- Mg₄Co₇Sb₆ [Im-3m]: r²SCAN average volume per atom 16.4 Å³ per atom